Simulation summary

r²SCAN run on GaPd9Ta2 (P4/mmm, tetragonal) finished: theoretical fundamental gap including spin–orbit effects = 0.00 eV